Computed values

r²SCAN+rVV10//rev-vdW-DF2 run on the reaction Hf(N(CH3)2)3Cp(g) + 2 SiH3Cl(g) → HfSi(s) + SiCl2(g) + 4 C2H4(g) + 3 HCN(g) + 5 H2(g) (remark: this method missed its lab check, putting depositions too far uphill) finished: electronic energy of reaction = 10.57 eV, reaction free energy at 200 °C with each gas at 1 bar = 2.70 eV, reaction free energy at 300 °C with each gas at 1 bar = 1.28 eV, reaction free energy at 400 °C with each gas at 1 bar = -0.14 eV
r²SCAN+rVV10 run on (100) LiF, ligand transfer F* + Zn(acac)2 → acac* + ZnF(acac), which hands acac to a top Li atom (originally bonded to 5 F), periodic surface cell, 1.18 nm² in area (remark: this method missed its lab check on barriers; a higher saddle may lie on the way; crowded by its periodic images; no saddle was found; the ligand ends on another atom) finished: forward activation barrier starting from the adsorbed reactant = 2.85 eV, effective activation energy Ea,eff (largest uphill climb from any state to a later one, desorption included) = 2.85 eV